Simulation summary

With SG4, we obtain for CdRh$_{2}$In (Fm$\bar{3}$m) a lowest zone-centre optic mode frequency (negative when imaginary) of 156.7 cm⁻¹.

Calculations on TlSe-type InGaTe2 (I4/mcm) (at 4 GPa) with vdW-DF3-opt1 (remark: without LO-TO splitting) yield a highest Γ-point phonon frequency of 227 cm⁻¹.

Calculations on LuSc$_{2}$In$_{2}$N$_{5}$ (Imm2) with r2SCAN meta-GGA (remark: without LO-TO splitting) yield a highest Γ-point phonon frequency of 612 cm⁻¹.

With r2SCAN+rVV10, we obtain for SrLaPd$_{2}$Sb$_{2}$ (P$\bar{3}$m1) a formation energy from the elements of -1.15 eV atom⁻¹.

With DFT (PBEsol), we obtain for Ti3VAl2N2 (P3m1) a mean atomic volume of 12.5 Å^3/atom.

With DFT (PBEsol), we obtain for TaIr$_{5}$ (Cmmm) a mean atomic volume of 14.5 Å^3/atom.

Calculations on KNaZn2Sb2 (P-3m1) with DFT (PBEsol) yield a formation energy from the elements of -0.32 eV atom⁻¹.

With HSE06 hybrid DFT, we obtain for Ru$_{2}$Pt (I4/mmm) a theoretical E$_{g}$ of 0.00 eV.